Calculated properties

## CoPt4Ni3Si4 (Pm), neutral H interstitial, 24-atom cell
PBEsol results
electronic density of states near the Fermi level (within about 0.4 eV): 0.262 states/eV per atom